We ran rev-vdW-DF2 on the elementary step Mo(OH)* → MoO* + H* on Si-terminated MoSi2(10-11) (hexagonal phase) (remark: this method missed its lab check) and found that its transition-state energy relative to the adsorbed reactant is 0.90 eV. When the gas-phase negative-ion formation process OsI + e⁻ → I + Os⁻ is calculated with PBE0-D3(BJ)//ωB97X-D3(BJ) (remark: not checked against measurements), the thermodynamic energy threshold E_thr at 0 K is 1.55 eV. We ran DD-RSH-CAM on interstitial Zn in alpha-tin monoxide and found that its d_min(Zn–Sn), q = +2 is 2.53 Å. We ran RPBE//rev-vdW-DF2 on the reaction Mo((CH3)3CN)2* + O* → Mo(CH3C(CH2)(CH3)N)((CH3)3CN)* + OH* on Mo(111) and found that its activation barrier with respect to the separately adsorbed reactants is 0.94 eV.